Simulation summary

Within r2SCAN on HSE06 geometries, a complex of a Zn-for-Al substitution and H in an interstitial position in corundum (Al2O3) (charge +2, spin 1, about C1 symmetry, nucleus: O with 3 Al at 1.91 to 2.00 Å, with the most spin) (remark: in a test radical the isotropic part was over 25% off the all-electron value) is found to have an isotropic ¹⁷O hyperfine coupling a of -47.3 MHz and an axial ¹⁷O hyperfine coupling b (A∥ = a + 2b) of -54.3 MHz. An Os-for-Ti substitution in rutile TiO2 (charge -1, spin 1/2, about C2h symmetry, nucleus: O with 2 Ti at 1.87 to 1.93 Å and 1 Os at 2.06 Å, 2.06 Å from the atom with the most spin, mean of 2 alike) was studied in DFT-HSE06, where its isotropic ¹⁷O hyperfine coupling a equals -0.33 MHz, its axial ¹⁷O hyperfine coupling b (A∥ = a + 2b) equals 0.58 MHz, its quadrupole coupling eQVzz/h of ¹⁷O equals -3.74 MHz, its field-gradient asymmetry η equals 0.62, its net spin on the atom (in its Voronoi cell) equals 0.004 electrons and its net p spin on the atom (in its PAW sphere) equals 0.001 electrons. A complex of an Al-for-Hf substitution and a Ta-for-Hf substitution in monoclinic HfO2 (charge +1, spin 1/2, about C1 symmetry, nucleus: O with 1 Al at 1.84 Å and 2 Hf at 2.04 to 2.14 Å, 2.64 Å from the atom with the most spin) was studied in DD-PBE0 on HSE06 geometries (remark: a lower, rearranged state exists), where its isotropic ¹⁷O hyperfine coupling a equals -8.51 MHz, its axial ¹⁷O hyperfine coupling b (A∥ = a + 2b) equals -8.18 MHz, its quadrupole coupling eQVzz/h of ¹⁷O equals -1.18 MHz and its net spin on the atom (in its Voronoi cell) equals 0.046 electrons. A complex of a Sc-for-Zr substitution and H in an interstitial position in baddeleyite (ZrO2) (charge -1, spin 1/2, about C1 symmetry, nucleus: O with 1 H at 0.98 Å, 1 Sc at 2.14 Å and 2 Zr at 2.22 to 2.24 Å, 2.22 Å from the atom with the most spin) was studied in DD-PBE0 on HSE06 geometries (remark: this charge is never the stable one), where its isotropic ¹⁷O hyperfine coupling a equals -2.57 MHz, its axial ¹⁷O hyperfine coupling b (A∥ = a + 2b) equals -3.66 MHz, its quadrupole coupling eQVzz/h of ¹⁷O equals -6.18 MHz and its net spin on the atom (in its Voronoi cell) equals 0.027 electrons. A complex of a F-for-O substitution and a Hf-for-Y substitution in bixbyite Y2O3 (charge -1, spin 1/2, on the Y site with 6 O at a mean 2.28 Å, about C1 symmetry, nucleus: O with 4 Y at 2.23 to 2.28 Å, 4.06 Å from the atom with the most spin) was studied in PBEsol on HSE06 geometries, where its isotropic ¹⁷O hyperfine coupling a equals -11.7 MHz, its axial ¹⁷O hyperfine coupling b (A∥ = a + 2b) equals -2.83 MHz, its quadrupole coupling eQVzz/h of ¹⁷O equals -0.81 MHz and its net spin on the atom (in its Voronoi cell) equals 0.056 electrons. B on Si's site next to Si on Hf's site in HfSiO4 in I41/amd (charge -2, spin 1/2, about Cs symmetry, nucleus: O with 1 B at 1.54 Å, 1 Si at 1.75 Å and 1 Hf at 2.20 Å, 1.75 Å from the atom with the most spin, mean of 2 alike) was studied in r2SCAN on HSE06 geometries (remark: in a test radical the isotropic part was over 25% off the all-electron value), where its isotropic ¹⁷O hyperfine coupling a equals -15.3 MHz and its axial ¹⁷O hyperfine coupling b (A∥ = a + 2b) equals -5.42 MHz. A complex of a Fe-for-Ga substitution and a Hf-for-Ga substitution in β-Ga2O3 in C2/m (charge +1, spin 5/2, on the Ga site with 6 O at a mean 2.00 Å and the Ga site with 6 O at a mean 2.00 Å, about C1 symmetry, nucleus: O with 2 Ga at 1.84 to 1.95 Å and 1 Fe at 1.92 Å, 1.92 Å from the atom with the most spin) was studied in PBEsol on HSE06 geometries, where its isotropic ¹⁷O hyperfine coupling a equals -13.6 MHz, its axial ¹⁷O hyperfine coupling b (A∥ = a + 2b) equals -2.17 MHz, its quadrupole coupling eQVzz/h of ¹⁷O equals 3.71 MHz and its net spin on the atom (in its Voronoi cell) equals 0.204 electrons. Within DFT-HSE06, a Mo-for-Zn substitution in ZnO (charge +3, spin 1/2, about Cs symmetry, nucleus: O with 1 Mo at 1.79 Å and 2 Zn at 2.13 to 2.14 Å, 1.79 Å from the atom with the most spin) is found to have an isotropic ¹⁷O hyperfine coupling a of 3.65 MHz, an axial ¹⁷O hyperfine coupling b (A∥ = a + 2b) of 2.00 MHz, a quadrupole coupling eQVzz/h of ¹⁷O of -0.72 MHz, a field-gradient asymmetry η of 0.66, a net spin on the atom (in its Voronoi cell) of -0.012 electrons and a net s spin on the atom (in its PAW sphere) of -0.001 electrons.